With r2SCAN+rVV10 with HSE06 band edges, we obtain for a phosphorus dopant on a sulfur site in AsS$_{2}$ (P2$_{1}$, no. 4) (Wyckoff site 2a, (x, y, z) = (0.4, 0.82, 0.25), atomic chemical potentials minimizing the defect formation energy) (remark: further charges may be stable) a formation energy (charge +1, Fermi level at VBM) of 1.26 eV, a formation energy (charge 0, Fermi level at VBM) of 1.96 eV and a formation energy (charge -1, Fermi level at VBM) of 2.65 eV. Calculations on an aluminum dopant on a hafnium site in hafnium disulphide (R$\bar{3}$m, no. 166) with r2SCAN+rVV10 with HSE06 band edges yield a no. of unpaired electrons for defect charge +1 of 0.00, a no. of unpaired electrons for defect charge 0 of 1 and a no. of unpaired electrons for defect charge -1 of 0.00. With r²SCAN, we obtain for the (110) surface of Cr3Co (Pm-3n) (ending in half a plane of Cr over Cr and Co) a work function φ of 3.81 eV. Calculations on an arsenic dopant on a nitrogen site paired with a boron dopant on a gallium site in α-gallium(III) nitride with HSE (remark: As_N–B_Ga(+4) may not be converged; shallow levels aren't counted) yield a most positive stable charge state of 4 e. With HSE, we obtain for Li on Zn's site in Cd2ZnTe2Se (Cmc21) an E(0/1−) - E$_{VBM}$ of 0.06 eV and an E$_{CBM}$ - E(0/1−) of 1.69 eV. With r2SCAN+rVV10 with HSE06 band edges, we obtain for mercury on the cadmium site in ordered Hg$_{0.25}$Cd$_{0.75}$S (P$\bar{4}$3m, no. 215) (optimal growth conditions for forming the defect) a formation energy (E$_{F}$ = E$_{g}$/2) of 0.08 eV. Calculations on an aluminum dopant on a hafnium site paired with an yttrium dopant on a hafnium site in hafnium dioxide (Pca2$_{1}$, no. 29) with PBE0 yield an E(0/2−) - E$_{VBM}$ of 1.86 eV. With r²SCAN, we obtain for NASICON-type Mo$_{2}$O$_{12}$P$_{3}$Sr(01$\bar{1}$2) surface (Sr termination above O and, on the other side, O termination above PO$_{2}$) an average surface formation energy of 1.02 J m-2 and an isotropic part of the mean tensile surface stress of -0.2 N/m. Calculations on a sulfur self-interstitial in Hf$_{2}$N$_{2}$S (Immm, no. 71) (optimal growth conditions for forming the defect) with r2SCAN with HSE06 band edges (remark: further charges may be stable) yield a formation energy (E$_{F}$ = E$_{g}$/2) of 1.65 eV. With HSE, we obtain for S on O's site next to Zn on Ga's site in β-Ga2O3 (C2/m) (remark: S_O–Zn_Ga(+5) can rearrange into a lower defect; S_O–Zn_Ga(+5) has rearranged away from the named sites; S_O–Zn_Ga(+5) may not be converged; the host may rearrange around S_O–Zn_Ga(+5)) a metastable E(5+/4+) - E$_{VBM}$ of 2.41 eV and a metastable E$_{CBM}$ - E(5+/4+) of 1.77 eV. Calculations on BCaNi$_{4}$(10$\bar{1}$1) surface (P6/mmm, no. 191) (a half-occupied layer of Ca termination above Ni) with r²SCAN yield a work function φ of 3.59 eV. Calculations on CoF$_{5}$Sr(110) surface (C2/c, no. 15) (F termination above F and F, from the bulk band edges) with HSE yield an electron affinity (EA) of 7.26 eV. Calculations on an oxygen dopant on a nitrogen site in ordered Ga$_{0.125}$Al$_{0.875}$N (Cm, no. 8) (4b site (0.15, 0.25, 0.17), under growth conditions most favorable to the defect) with r2SCAN with HSE06 band edges yield a formation energy (E$_{F}$ = E$_{g}$/2) of 0.50 eV. With r²SCAN, we obtain for Cl migration by the interstitial mechanism in ZnSe (zinc-blende, charge -1) (remark: this method missed its lab check) an E$_{mig}$ for diffusion in three dimensions of 0.90 eV. With r²SCAN, we obtain for a dilute Se solute in delta-AuSn (P63/mmc) (remark: it replaces Sn) a ΔH$_{sol}$ at saturation of 0.86 eV and a solute-induced volume change of -1.8 Å³ per solute atom. Calculations on C15b CaMgNi$_{4}$(110) surface (2 Ni termination above CaMgNi$_{2}$) with r²SCAN yield a work function φ of 3.93 eV. With r²SCAN, we obtain for orthorhombic AlBi₃O₆ (010) (Cmc2₁, #36) (outermost layer 2 O, subsurface O) a surface energy per unit area of 0.43 J m-2. With HSE, we obtain for Ruddlesden-Popper distrontium stannate(001) surface (I4/mmm, no. 139) (O termination above Sr, from the bulk band edges) an electron affinity (EA) of 0.81 eV. With r2SCAN with HSE06 band edges, we obtain for a vacant silver site in AgGaMg$_{2}$S$_{4}$ (I$\bar{4}$2m, no. 121) (optimal growth conditions for forming the defect) (remark: further charges may be stable) a formation energy (charge +1, Fermi level at VBM) of 1.56 eV, a formation energy (charge 0, Fermi level at VBM) of 1.43 eV and a formation energy (charge -1, Fermi level at VBM) of 2.00 eV. With r2SCAN with HSE06 band edges, we obtain for O on P's site in chalcopyrite ZnSnP2 (I-42d) (in the growth that favours it most) (remark: further charges may be stable) a formation energy (charge +1, Fermi level at VBM) of 1.19 eV, a formation energy (charge -1, Fermi level at VBM) of 3.02 eV, a formation energy (charge -2, Fermi level at VBM) of 4.88 eV and a formation energy (charge -3, Fermi level at VBM) of 6.87 eV. With r2SCAN with HSE06 band edges, we obtain for a vacant aluminum site in ordered Ga$_{0.75}$Al$_{0.25}$N (Cm, no. 8) a no. of unpaired electrons for defect charge +3 of 0.00, a no. of unpaired electrons for defect charge +1 of 0.00, a no. of unpaired electrons for defect charge 0 of 3, a no. of unpaired electrons for defect charge -1 of 2, a no. of unpaired electrons for defect charge -2 of 1 and a no. of unpaired electrons for defect charge -3 of 0.00. With r2SCAN+rVV10, we obtain for the (10-10) surface of HgGeTe (P3m1) (ending in Hg over Ge and, on the other side, ending in Te over Ge) an average surface formation energy of 0.46 J m-2 and an isotropic part of the mean tensile surface stress of 0.5 N/m. Calculations on a silicon dopant on a scandium site paired with a zirconium dopant on a scandium site in cubic scandium(III) oxide with HSE yield a pairing energy ((Si$_\text{Sc}$-Zr$_\text{Sc}$)[2+] formed from Si$_\text{Sc}$[1+] + Zr$_\text{Sc}$[1+], energy cost of separating the pair) of -0.20 eV, a pairing energy ((Si$_\text{Sc}$-Zr$_\text{Sc}$)[1+] formed from Si$_\text{Sc}$[1+] + Zr$_\text{Sc}$[0], energy cost of separating the pair) of 0.28 eV, a pairing energy ((Si$_\text{Sc}$-Zr$_\text{Sc}$)[0] formed from Si$_\text{Sc}$[1−] + Zr$_\text{Sc}$[1+], energy cost of separating the pair) of 0.44 eV, a pairing energy ((Si$_\text{Sc}$-Zr$_\text{Sc}$)[1−] formed from Si$_\text{Sc}$[1−] + Zr$_\text{Sc}$[0], energy cost of separating the pair) of 0.34 eV and a pairing energy ((Si$_\text{Sc}$-Zr$_\text{Sc}$)[2−] formed from Si$_\text{Sc}$[1−] + Zr$_\text{Sc}$[1−], energy cost of separating the pair) of 0.10 eV. Calculations on CuRhS$_{4}$Si(101) surface (Imma, no. 74) (a half-occupied layer of Si termination above Cu, from the bulk band edges) with HSE yield an electron affinity (EA) of 4.15 eV. Calculations on a selenium dopant on a sulfur site in P$_{2}$S$_{6}$Sr$_{2}$ (P2$_{1}$/c, no. 14) (4e position (0.28, 0.69, 0.96), grown under conditions most conducive to this defect) with r2SCAN with HSE06 band edges (remark: further charges may be stable) yield a formation energy (E$_{F}$ = E$_{g}$/2) of 0.02 eV. With r²SCAN, we obtain for dhcp lanthanum metal(10$\bar{1}$2) surface (P6$_{3}$/mmc, no. 194) (La termination above 2 La) a mean in-plane tensile surface stress of 0.5 N/m. Calculations on interstitial Li in Li3AlF6 (Pna21) with r2SCAN with HSE06 band edges (remark: further charges may be stable) yield a no. of unpaired electrons for defect charge +1 of 0.00 and a no. of unpaired electrons for defect charge 0 of 1. With r2SCAN with HSE06 band edges, we obtain for a chromium dopant on a germanium site in AgGeP$_{3}$Si (Cm, no. 8) (optimal growth conditions for forming the defect) (remark: further charges may be stable) a formation energy (E$_{F}$ = E$_{g}$/2) of 0.87 eV. Calculations on C$_{12}$H$_{12}$Br$_{2}$HgN$_{2}$ (P$\bar{1}$, no. 2) with r2SCAN+rVV10 yield a heat of formation of -0.10 eV atom⁻¹. Calculations on Al$_{3}$Ba$_{5}$Ga$_{2}$Sn(0001) surface (P$\bar{6}$m2, no. 187) (BaSn termination above Ba) with r²SCAN yield a work function φ of 2.79 eV. Calculations on a vacant silicon site in chalcopyrite zinc silicon diarsenide (I$\bar{4}$2d, no. 122) with HSE (remark: further charges may be stable) yield an E(3−/4−) - E$_{VBM}$ of 1.63 eV and an E$_{CBM}$ - E(3−/4−) of 0.14 eV. Calculations on CdMg$_{2}$Te$_{5}$Zn$_{2}$(100) surface (I$\bar{4}$m2, no. 119) (CdMg2Te5Zn2 termination above CdMg2Te5Zn2, from the bulk band edges) with r2SCAN+rVV10 yield an electron affinity (EA) of 3.73 eV.